DFT results

According to ωB97M(2) with measured sublimation enthalpies, the reaction [Al(N(CH3)2)3]2(g) + 1/2 [NiCl2]2(g) → Ni(s) + 2 Al(N(CH3)2)2Cl(g) + 2 CH3NCH2(g) + H2(g) (remark: the same calculation in ωB97M-V missed its lab check) has a reaction enthalpy at 298 K of 2.14 eV. According to ωB97M-V with measured sublimation enthalpies, the reaction WBr5(g) + 5/2 CH3CH2OH(g) → W(s) + 5/2 CH3CHO(g) + 5 HBr(g), per W atom deposited (remark: this method missed its lab check) has a reaction enthalpy at 298 K of 1.68 eV. At the ωB97M-V with measured sublimation enthalpies level, the reaction Ir(C2H4)2Cp(g) + 5/2 CH3OH(g) → Ir(s) + 9/2 C2H4(g) + 5/2 HCHO(g) (remark: this method missed its lab check) shows a reaction enthalpy at 298 K of 2.52 eV. According to ωB97M(2) with measured sublimation enthalpies, the reaction Co(CH2CHCH2)(CO)3(g) + 1/2 CH3OH(g) → Co(s) + 3/2 CH2CCH2(g) + 3/2 CO2(g) + 1/2 HCHO(g) (remark: the same calculation in ωB97M-V missed its lab check) has a reaction enthalpy at 298 K of 3.93 eV. At the ωB97M-V with measured sublimation enthalpies and rev-vdW-DF2's formation energy of the solid level, the reaction TiCpCl3(g) + SiCl4(g) + 4 H2(g) → TiSi(s) + CpH(g) + 7 HCl(g) (remark: this method missed its lab check) shows a reaction enthalpy at 298 K of 5.43 eV. At the ωB97M-V with measured sublimation enthalpies and rev-vdW-DF2's formation energy of the solid level, the reaction 5 Mo((CH3)3CN)2(N(CH3)2)2(g) + Si3H8(g) → Mo5Si3(s) + 10 CH3C(CH2)CH3(g) + 20 HCN(g) + 29 H2(g) (remark: this method missed its lab check) shows a reaction enthalpy at 298 K of 25.06 eV.